Simulation summary

molybdenite (MoS2) (P63/mmc), platinum-for-molybdenum substitution (PtMo) / r²SCAN+rVV10 / Bader charge of the Pt atom (defect charge +1) 0.22 e / Bader charge of the Pt atom (defect charge -1) 0.23 e / Bader charge of the Pt atom (defect charge -2) 0.23 e
C (Fd-3m), interstitial platinum atom (Pt_i) / r²SCAN / Bader charge of the Pt atom (defect charge +2) 0.69 e / Bader charge of the Pt atom (defect charge +1) 0.63 e / Bader charge of the Pt atom (defect charge 0) 0.55 e / Bader charge of the Pt atom (defect charge -1) 0.61 e
zinc-blende InP (F-43m), platinum-for-indium substitution (PtIn) / r²SCAN+rVV10 / Bader charge of the Pt atom (defect charge +1) -0.25 e / Bader charge of the Pt atom (defect charge 0) -0.27 e / Bader charge of the Pt atom (defect charge -2) -0.39 e
Pt(111) with an adatom, added Pt atom (originally bonded to 3 Pt), 1.67 nm^2 surface supercell / r²SCAN+rVV10 (remark: r2SCAN+rVV10's magnetism here may be an artefact) / Bader charge of the Pt atom -0.01 e / length of the Pt atom's shortest bond to the surface 2.53 Å
hexagonal La2O3, interstitial platinum atom (Pt_i) / r²SCAN / Bader charge of the Pt atom (defect charge +4) 1.35 e / Bader charge of the Pt atom (defect charge +2) 0.72 e / Bader charge of the Pt atom (defect charge 0) -0.12 e